* amorphous InGaZnO4 of low density (4.75 g/cm³), O atom (bonded to 1 In and 2 Ga; 2.59 Å from the defect) at interstitial H (charge -1; as H on metal; nearest metals Ga at 1.7 Å, Zn at 1.8 Å, Ga at 3.1 Å, In at 3.4 Å and In at 3.5 Å): r²SCAN (remark: not checked against measurements; a learned potential made the glass; usually not the lowest form at this charge; without the cell's charged background, about 0.2 eV higher per unit of positive charge; with the core hole its sign may differ) O 1s XPS binding energy shift (initial-state approximation) referenced to the mean of all O sites in the defect-free film -0.12 eV, O 1s binding energy shift without final-state effects, relative to the same atom in the absence of the defect -0.68 eV